Simulation summary

* SnZn2SiAs4 (#82): r²SCANh net magnetic moment μ 0.00 μ_B/atom
* Ni3Al2Si3 (P4/nmm), (100) surface, no spin: r2SCAN workfunction 4.83 eV